The V(Zn)-Li(Zn) associate in zincite (ZnO) (charge -1, spin 1, about C1 symmetry, nucleus: Zn with 4 O at 1.93 to 2.01 Å, 3.97 Å from the atom with the most spin) was studied in DD-PBE0 on HSE06 geometries, where its quadrupole coupling eQVzz/h of ⁶⁷Zn equals 16.3 MHz and its net spin on the atom (in its Voronoi cell) equals 0.008 electrons.